## Bi2Si2O7 (C2/m), As_i center
r2SCAN, against HSE06's band edges results
EC − ED: 1.21 eV
defect acceptor level above the valence band edge: 2.27 eV
deepest defect energy level (above the VBM or below the CBM, whichever is closer): 1.29 eV

## La4SeS2 (R-3m), face: (1 0 7)
DFT (r2SCAN) results
surface energy of the most stable (107) termination: 0.63 J/m2
(107) work function for the energetically most favorable termination: 2.45 eV

## BiAl(BO3)2 (R-3)
derived from HSE06, and from the study of self-trapping (r2SCAN+rVV10, with the carrier's self-interaction removed), with any spin-orbit correction results
calculated conduction band minimum relative to the small hole polaron level, with any spin-orbit correction to Eg: 3.19 eV

## Ga7Re(BF4)8 (P1)
HSEsol results
calculated energy gap: 2.56 eV

## BaLa8CoSi6O26 (P3)
DFT (r2SCAN) results
theoretical density: 5.42 g cm⁻³
decomposition energy ΔEd (compound minus competing phases): 18 meV atom⁻¹
cohesive energy: 6.75 eV/atom

## Mn2Se3 (R-3)
DFT (r2SCAN) results
theoretical density: 5.37 g cm⁻³
decomposition energy ΔEd (compound minus competing phases): 26 meV atom⁻¹
cohesive energy: 3.56 eV/atom
DOS at the Fermi level: 0.46 per eV per atom

## TlAlS (P31m)
r2SCAN+rVV10 results
V/N: 23.4 Å^3/atom

## Sr2MgTeO6 (C2/m), (100) facet
r2SCAN+rVV10 results
remark: may be polar
surface energy: 1.61 J/m2

## MnP-type PdGe (Pnma), dilute Co solute
DFT (r2SCAN) results
enthalpy of solution of Co: -0.02 eV
enthalpy of solution of Co at saturation: 0.19 eV
volume change per Co solute atom: -6.7 Å3

## Cs4Ca3Cl10 (I4/mmm)
r2SCAN+rVV10 results
magnetic moment per atom: 0.00 μ_B/atom

## MnAl31O48 (P1)
hybrid DFT (HSE06) results
calculated energy gap: 2.86 eV

## ordered MgSn0.9375Ge0.0625AsP (C2)
HSEsol results
calculated fundamental gap including spin–orbit effects: 1.69 eV
theoretical density: 4.01 g cm⁻³
decomposition energy ΔEd (compound minus competing phases): 13 meV atom⁻¹